Calculated properties

Calculations on As6 Pb6 Ra1 Sr2 in P-31m, No. 162 with DFT-r2SCAN yield an electron effective mass of 0.32 m_e.